| Formula | System | Functional | Remark | Result |
|---|---|---|---|---|
| near-interface N interstitial in Si4O5N2/Si(001) | bonded to 3 Si (charge +1) or 2 Si (charge -1), 1.5 Å into Si from interface 2 | TASK | one site in one model; includes a wider rearrangement of the stack; its rebonding leaves an atom further out short of a bond; the defect moves or rebonds away from this site; the same calculation in HSE06 missed its lab check | defect level (+1/0) above E_V of silicon 0.28 eV |
| a regular Si-Si bond with added N near the interface of SiO2 on Si(001) (model 3) | 1.6 Å into the Si from interface 1 | HSE | one site in one model; the defect moves or rebonds away from this site; its rebonding leaves an atom further out short of a bond; this method missed its lab check | defect level (+1/-1) above E_V of silicon 1.00 eV |